O vacancy with 2 N in place of 2 O beside it near the interface of orthorhombic Hf0.5Zr0.5O2(100) on amorphous SiO2, 0.3 Å beyond interface 1, inside orthorhombic Hf0.5Zr0.5O2
functional: TASK
remark: one site in one model; a metastable level in HSE06; the defect moves or rebonds away from this site; a nearby site is lower; a lower state of another sort isn't counted; includes a wider rearrangement of the stack; the same calculation in HSE06 missed its lab check
transition level above valence band of orthorhombic Hf0.5Zr0.5O2 (+5/+4): 1.69 eV